compound	system	theory	remark	Hf 4f7/2 core-electron binding energy (CEBE) from the adsorbate-free substrate's vacuum level on a scale anchored to one measured line [eV]
fluorinated monoclinic HfO2(-111), with 18.3 F per nm²	surface Hf atom (bonded to 3 O and 4 F, and to O of the adsorbate; 2.1 Å below the adsorbate-free surface's top heavy atom) beside intact adsorbed acetic acid, coverage 0.76 per nm²	HSE06 ΔSCF on r²SCAN+rVV10 geometries	its lab check passed, but had no case like this; the surface is metastable, as it has a lower form; its calibration, in a metal, may not carry over; a bond of the surface opens; less sure for a transition metal in a compound	24.99